DFT results

the reaction Al(CH3)3* → Al(CH3)2* + CH3* on Al/Sc-terminated Al3Sc(111) precovered with 10.3 Sc per nm², 1.16 nm² cell
functional: harmonic transition-state theory on optB88-vdW//rev-vdW-DF2
remark: the same calculation in rev-vdW-DF2 missed its lab check on clean surfaces' barriers; the barrier may be too high, as the path starts above the reactants' lowest state
log10 of the backward rate constant in s⁻¹ (300 °C, per site at unit coverages): 6.8

diffusion of the interstitial C along the coincidence interface of tetragonal MoSi2(110) with two sheets of graphene, matched at 4:13 surface cells, rotated by 13.9°, graphene strained by 2.1% and 1.8%
functional: rev-vdW-DF2
remark: the same calculation in r2SCAN missed its lab check; an idealized interface
migration barrier (along [-111]): 1.41 eV
migration barrier (in the plane, perpendicular to [-111]): 1.41 eV
migration barrier in the easiest direction minus the bulk's: 1.03 eV
migration barrier in the easiest direction minus the bulk's, plus the segregation energy: -2.46 eV

c-elemental silicon, Si self-interstitial, net spin 1 μB at charge +1 and 0 μB at charge 0, in a metastable form at charge +1
functional: HISS + one-dimensional multiphonon theory with HSE06 coupling
remark: one charge is never the lowest (negative U); one vibration describes it poorly; from an extrapolated curve; such values missed their lab check badly, and real capture can be far faster
direct multiphonon capture cross-section at 300 K (hole capture at charge 0): 3.7e-15 cm²

amorphous Al$_{2}$SiO$_{5}$ network, reaction Al-O + NH3 → Al-NH2 + H-O of one molecule with one Al-O bond, at one 1.72 Å bond picked for a low transition state and for a low product, with the attacked Al bonded to 4 O, and the leaving O to 2 Al at an angle of 169° to the bond
functional: r²SCAN+rVV10
remark: this method missed its lab check on reaction energies; a learned potential made the glass; other bonds change too; the search is unsure in glasses with a metal; the attacked bond doesn't fully break
free energy of reaction (each gas at 1 bar, 25 °C): -0.61 eV
free energy of reaction (each gas at 1 bar, 400 °C): 0.05 eV
free energy of reaction (each gas at 1 bar, 900 °C): 0.88 eV

tetragonal (P42/nmc) Hf0.5Zr0.5O2 with Sr on 6.25% of the cation sites and Ta on 12.5% of the cation sites, stress-free, one quasi-random Hf13Zr13Ta4Sr2O64 cell
functional: LDA
remark: the same calculation in r2SCAN+rVV10 missed its lab check; the tetragonal cell is distorted, and is tetragonal only on average
mean static permittivity (at fixed strain): 30.0
lowest principal static permittivity (at fixed strain): 26.1
middle principal static permittivity (at fixed strain): 29.3
highest principal static permittivity (at fixed strain): 34.5

conversion of aqueous [Fe(C$_{2}$H$_{3}$O$_{2}$)$_{2}$(H$_{2}$O)$_{4}$]⁺ and C$_{2}$H$_{3}$O$_{2}$⁻ into dissolved [Fe(C$_{2}$H$_{3}$O$_{2}$)$_{3}$(H$_{2}$O)$_{3}$] plus H$_{2}$O, ligand, in any protonation state: acetate
functional: PBE0-D3(BJ)/SMD//B3LYP-D4 with no outer waters
remark: the same calculation in ωB97M-V/SMD missed its lab check; the method's mean absolute error on like measurements is 10.0 log units
log10 of the binding constant at 25 °C: 10.2

α-cristobalite SiO$_{2}$(101) slab bearing 4.9 single silanols (≡Si-OH) per square nanometer of surface, band of the O-H stretch of hydrogen-bonded OH bonded to Si (the lower in wavenumber of 2 such; one mode per cell) at the reacting site after the step O-MoCl4* + H2O → O-MoCl3(OH)* + HCl (earlier: MoCl5 binds at O-H and loses Cl as HCl), 1.6 nm² cell
functional: r²SCAN+rVV10
remark: the product may have lower forms
mean length of the stretching bonds: 0.973 Å
Cartesian force constant between the bond's two atoms (along the bond): 43.5 eV/Å²
hydrogen-bond length from H to Cl: 2.23 Å

amorphous indium gallium zinc oxide with an atomic ratio of In:Ga:Zn = 2:3:1, O atom (neighbours Ga at 1.84 Å (which has 4 O), Ga at 1.95 Å (4 O), In at 2.12 Å (6 O); 2.35 Å from the defect) at interstitial H (charge -1; as H on metal; nearest metals Zn at 1.6 Å, Ga at 1.7 Å, Ga at 3.2 Å, Ga at 3.5 Å and Zn at 3.6 Å)
functional: r²SCAN
remark: such values missed their lab check; a learned potential made the glass; usually not the lowest form at this charge
quadrupole coupling C_Q of ¹⁷O: 6.08 MHz
field-gradient asymmetry η: 0.47

amorphous indium gallium zinc oxide with an atomic ratio of In:Ga:Zn = 1:3:6, O atom (bonded to 1 Ga and 3 Zn at 1.83 to 2.40 Å), defect-free, quenched sample 5
functional: r²SCAN with semicore states
remark: such values missed their lab check; a learned potential made the glass
quadrupole coupling C_Q of ¹⁷O: 3.23 MHz

bare θ-TaN(0001), ending in Ta, surface Ta atom (bonded to 3 N, and to 2 Cl of the adsorbate; level with the adsorbate-free surface's top heavy atom) beside reacted MoO2Cl2 (split into ClMo (on Ta), 2 × O (on Ta) and Cl (on Ta)), coverage 1.12 per nm²
functional: PBEsol ΔSCF on r²SCAN+rVV10 geometries
remark: its lab check passed, but had no case like this; the surface is metastable, as it has a lower form; other products may be lower
core-level Ta 4f7/2 binding-energy shift (relative to the substrate's own line): -0.30 eV

Si–N bond cleavage in SiF$_{3}$-N(CH$_{3}$)SiH$_{3}$ (a cluster model of SiCN) by H$_{3}$PO$_{4}$ in aqueous solution, 3 further explicit waters, etchant at 1 mol/L, associative path
functional: r²SCAN-D4/SMD//B3LYP-D4
remark: this method missed its lab check; rough, as its top isn't a saddle; ωB97M-V's Si-N barriers are far below those from measured etch rates
Gibbs energy barrier at 25 °C (largest rise from the reactants or any minimum reached first): 42.9 kJ/mol
log10 of the Eyring rate per bond in s⁻¹ (25 °C, 1 mol/L of etchant): 5.3

Aurivillius-phase SrBi2Ta2O9 (Cmc21), interstitial Ar, with the pure elements as reservoirs
functional: HSE
remark: a lower state may be missing; the guest may have taken a host atom's site; not checked against measurements
formation energy with Fermi level at valence band top (charge +2): 0.54 eV